Calculated properties

K₄PbO₃ [P2₁] was studied in r²SCAN, where its formation energy equals -1.34 eV per atom.
Within r²SCAN+U, CuMnO(PO₄) [C2/c] is found to have a volume of 11.1 Å³ per atom.
Within HSE, CsLiHg₂S₃ [P222₁] is found to have a computed least direct gap of 1.72 eV.
Within r²SCAN+rVV10, Sr2ScOsO6 [P21/c] is found to have a volume of 12.7 Å³ per atom.
monogermane [R-3m] was studied in r²SCAN+rVV10, where its computed band gap equals 0.00 eV.
Within r²SCAN, MoIrBe [Pnma] is found to have a shear modulus of 122 GPa and a Young's modulus of 315 GPa.
CoMoTeO₆ [P2₁2₁2] was studied in r²SCAN+rVV10, where its density equals 5.40 g/cm³, its energy above competing phases equals 34 meV/atom and its cohesive energy equals 4.99 eV/atom.
Ba₃Tm₄O₉ [R32] was studied in GGA-PBE, where its formation energy equals -3.23 eV per atom.
Within r²SCAN, Au3In [Pmmn] is found to have a density of 15.92 g/cm³, an energy above competing phases of 0 meV/atom, a cohesive energy of 3.31 eV/atom and a states at Fermi level of 0.31 per eV per atom.
trigonal tellurium was studied in GGA-PBE, where its net magnetic moment equals 0.00 μB per atom.
Mo2Al3 [P-3m1] was studied in r²SCAN, where its bulk modulus equals 132 GPa.
Within r²SCAN, NiCoO₄ [P2/m] is found to have a volume of 10.2 Å³ per atom.
Co₂SnGeS₆ [P4₂cm] was studied in r²SCAN, where its largest atomic moment equals 2.21 μB, its magnetisation equals 0.00 T and its lead of parallel spins over the best other order equals -136.5 meV per magnetic atom.
Ni3Zn2Al [P4/mmm] was studied in r²SCAN, where its shear modulus equals 53 GPa and its Young's modulus equals 143 GPa.
CoThI₅Br [P2₁] was studied in r²SCAN+U, where its density equals 4.39 g/cm³ and its energy above competing phases equals 18 meV/atom.
CdMnV₂O₆ [P2₁/m] was studied in PBE+U, where its net magnetic moment equals 0.70 μB per atom.